{"compound": "orthorhombic Cu₈KSe₂", "space_group": "Cmmm", "method": "DFT (r2SCAN)", "magnetic moment per atom [μB per atom]": 0.00}
{"compound": "tetragonal NbRu₂ScTe₂", "space_group": "P4̄m2", "method": "DFT (r2SCAN)", "magnetic moment per atom [μB per atom]": 0.00}
{"compound": "beta-As₂Te₃", "space_group": "R3̄m", "method": "r²SCAN+rVV10", "magnetic moment per atom [μB per atom]": 0.00}
{"compound": "orthorhombic Tc₄LaGe₂", "space_group": "Cmmm", "method": "DFT (r2SCAN)", "magnetic moment per atom [μB per atom]": 0.00}
{"compound": "InI", "space_group": "Immm", "method": "r²SCAN+rVV10", "magnetic moment per atom [μB per atom]": 0.00}
{"compound": "cubic BiPbAu", "space_group": "F4̄3m", "method": "DFT-PBEsol", "magnetic moment per atom [μB per atom]": 0.00}
{"compound": "monoclinic CaBF₅", "space_group": "C2/c", "method": "r²SCAN+rVV10", "magnetic moment per atom [μB per atom]": 0.00}
{"compound": "monoclinic BiO₂", "space_group": "C2/c", "method": "r²SCAN+rVV10", "magnetic moment per atom [μB per atom]": 0.00}